formula & space group & case & method & remark & result & expt. \\
\hline
AlIn$_{2}$SbAs$_{2}$ & I$\bar{4}$m2 & -3% biaxial strain in the (001) plane, other dimensions held & DFT-PBE & without LO-TO splitting & top zone-centre optical mode 340 cm⁻¹ & - \\
SnGeTe$_{4}$ & P$\bar{3}$m1 & - & MACE-MPA-0 (machine-learned potential) & doubtful: it includes the strain energy of another functional's geometry & formation energy -0.05 eV atom⁻¹ & - \\
Zn4GeSiO8 & I-4 & - & DFT-PBEsol & - & elastic modulus C$_{33}$ 166.6 GPa; elastic modulus C$_{44}$ 61.58 GPa; ν$_{H}$ 0.358; longitudinal wave velocity of the polycrystalline aggregate 6.093 km s⁻¹; speed of sound (shear waves, polycrystal) 2.868 km s⁻¹; θ$_{D}$^el 423.7 K & - \\
baddeleyite-type TiO$_{2}$ & P2$_{1}$/c & +1% biaxial strain in the (100) plane & DFT-PBE & - & computed band-gap energy 2.10 eV & unstrained TiO2 (phase not stated): band gap = 3.05 eV (at T above 800 K) \\
ZnHgCdSe$_{3}$ & Imm2 & -1.5% uniaxial strain along [100] & Stillinger-Weber (force field) & - & E$_{strained}$ − E$_{unstrained}$ 1.408 meV/atom; longitudinal stress in uniaxial tension (+) or compression (−) -1.155 GPa & - \\
Pb$_{6}$S$_{5}$Se & P$\bar{3}$m1 & +1.2% biaxial strain in the (0001) plane & DFT-PBE & - & strain perpendicular to the (0001) plane -1.201 % & - \\
wurtzite GeC & - & at 4.5 GPa & DFT-PBEsol & - & computed band-gap energy 2.31 eV & - \\
Zr$_{2}$SnSiO$_{8}$ & P$\bar{4}$2m & at 7.5 GPa & CHGNet 0.3.0 (machine-learned potential) & - & volume 10.7 Å^3/atom & - \\